* a-Si3N4 slab terminated by NH2 (4.3 nm⁻²) and NH (4.3 nm⁻²), RuO4 adsorbed on a full inhibitor layer of HCOOH (bound by HCOOH + NH2* → CHO2* + NH3; 4.3 per nm²), less one molecule per cell,, 1.16 nm² periodic slab model: transition-state theory on optB88-vdW//r2SCAN+rVV10 (remark: not checked against measurements; one patch of a glass that a learned potential made; the slab has a lower form; with estimated vibrations) Arrhenius activation energy of molecular desorption (250 °C) 0.59 eV, log10 of the rate constant of molecular desorption in s⁻¹ (150 °C) 8.4, log10 of the rate constant of molecular desorption in s⁻¹ (250 °C) 9.7, log10 of the rate constant of molecular desorption in s⁻¹ (350 °C) 10.6
* methylated amorphous SiO2 as a model for SiOCH, with 2.8 Si–CH3 nm⁻² and 1.4 OH nm⁻², RuO4 adsorbed on a full inhibitor layer of butylphosphonic acid (bound by BuPO3H2 + OH* → PC4H10O3* + H2O; 0.7 per nm²), 1.45 nm² periodic slab model: transition-state theory on r2SCAN+rVV10 (remark: not checked against measurements; one patch of a glass that a learned potential made; the slab may have a lower form; with estimated vibrations) Arrhenius activation energy of molecular desorption (250 °C) 0.31 eV, log10 of the prefactor of molecular desorption in s⁻¹ (250 °C) 15.4, log10 of the rate constant of molecular desorption in s⁻¹ (150 °C) 11.6, log10 of the rate constant of molecular desorption in s⁻¹ (250 °C) 12.4, log10 of the rate constant of molecular desorption in s⁻¹ (350 °C) 12.8
* O-precovered W(110) (θ = 0.5 ML, threefold hollows, 2×1 structure), (cyclopentadienyl)tris(dimethylamido)hafnium adsorbed, 1.13 nm² periodic slab model: transition-state theory on r2SCAN+rVV10 (remark: not checked against measurements; crowded by its periodic images) Arrhenius activation energy of molecular desorption (250 °C) 1.84 eV, log10 of the prefactor of molecular desorption in s⁻¹ (250 °C) 24.0, log10 of the rate constant of molecular desorption in s⁻¹ (150 °C) 2.1, log10 of the rate constant of molecular desorption in s⁻¹ (250 °C) 6.3, log10 of the rate constant of molecular desorption in s⁻¹ (350 °C) 9.1, log10 of the rate constant of molecular desorption in s⁻¹ (450 °C) 11.1